Crystal	Space group	Theory	Remark	Result
HfTiCu₄In₂	#123	HSE06	-	calculated VBM–CBM gap 0.00 eV
MoSi	#198	LDA	-	mean density of states in a window of roughly ±0.2 eV centred on E_F 0.682 states/eV per atom
MnFe2Ge	Fm-3m	HSE06	doubtful; without LO-TO splitting	highest phonon wavenumber at q = 0 (without LO–TO splitting) 450 cm-1
Ag₂InSnSb₂	#160	RPA@r2SCAN	doubtful: it includes the strain energy of another functional's geometry	formation energy 0.12 eV/atom